formula; symmetry; functional; elongation of the equilibrium shape; flatness of the equilibrium shape; share of the equilibrium shape on its main form of face [%]; mean surface energy of the equilibrium shape [J/m²]; formation energy of a 5 nm particle [eV per atom]; sphericity of the equilibrium shape
Ni3N; P6322; r²SCAN; 1.05; 1; 42; 1.78; 0.160; 0.96